{"compound": "epsilon-Ag3Sn", "space_group": "No. 59", "system": "Zn replacing Ag (site 2 of 2), 1-in-24 replacement", "method": "WC", "remark": "doubtful: it includes the strain energy of another functional's geometry", "substitution energy [eV]": 0.14}
{"compound": "Ge3 Si2 Sn1", "space_group": "No. 156", "system": "Al replacing Sn, 1-in-4 replacement", "method": "PBE", "remark": "doubtful: it includes the strain energy of another functional's geometry", "substitution energy [eV]": -0.38}
{"compound": "ordered Sc0.6In0.4N", "space_group": "No. 71", "system": "Al replacing Sc (site 1 of 2), 1-in-9 replacement", "method": "SevenNet-0 (machine-learned potential)", "substitution energy [eV]": 2.28}
{"compound": "C2 Si1 V1", "space_group": "No. 156", "system": "In replacing Si (site 2 of 2), 1-in-8 replacement", "method": "LDA", "remark": "doubtful: it includes the strain energy of another functional's geometry", "substitution energy [eV]": 3.11}
{"compound": "Al2 C3 Zr5", "space_group": "No. 12", "system": "P replacing C (site 2 of 2), 1-in-9 replacement", "method": "PBEsol", "substitution energy [eV]": -0.10}
{"compound": "MoN", "space_group": "P63/mmc", "system": "O substituting for N, 1 in 16", "method": "PBEsol", "substitution energy [eV]": -0.31}
{"compound": "Hf1 O6 Sr2 Zr1", "space_group": "No. 87", "system": "Cl replacing O (6-fold site), 1-in-24 replacement", "method": "SevenNet-l3i5 (machine-learned potential)", "substitution energy [eV]": 3.94}
{"compound": "WN", "space_group": "P63mc", "system": "Ta substituting for W, 1 in 18", "method": "SevenNet-0 (machine-learned potential)", "substitution energy [eV]": -1.58}